First-principles data

Formula & Space group & Case & Method & Remark & Result & experiment \\
\hline
ScCrAs$_2$ & R-3m & - & DFT-PBEsol & - & cell volume per atom 17.6 Å3/atom & - \\
V$_5$Pt$_4$Ni & P4/mmm & - & DFT-r2SCAN & - & density of states within about 0.2 eV of the Fermi energy 0.782 states/eV per atom & - \\
BaSi$_2$ & R-3m & substitutional As impurity at the Si site ($\mathrm{As_{Si}}$) (site 2 of 2), substituted fraction x = 1/16 & DFT-r2SCAN & - & substitution energy -0.21 eV & - \\
ordered Hg$_{0.75}$Zn$_{0.25}$S(010) & Cm & 8.1 Å thin film & DFT-r2SCAN & - & electron affinity 4.63 eV & - \\
Ag$_5$BiTe$_6$ & C2/m & neutral Te self-interstitial ($\mathrm{Te_{i}}$), 36-atom simulation cell, with respect to the elemental phases & rMS-RPBEl & doubtful: it includes the strain energy of another functional's geometry & defect formation energy 0.44 eV & - \\
ordered HfS$_{0.5}$Se$_{1.5}$ & - & two-dimensional structure & DFT-r2SCAN & - & electron affinity 4.92 eV & - \\
La$_2$Ni$_3$Ga$_2$ & P2$_1$/m & - & DFT (LDA) & - & density of states within about 0.4 eV of the Fermi energy 0.680 states/eV per atom & - \\
BaTiO$_3$ & C2/m & - & DFT-r2SCAN & - & formation energy per atom -3.29 eV/atom & BaTiO3 (P4mm): formation enthalpy -1659.8 kJ/mol (298 K) \\